{"compound": "IrAlF6", "space_group": "No. 148", "method": "GGA-PBEsol", "remark": "without LO-TO splitting", "highest zone-center phonon frequency [cm-1]": 661}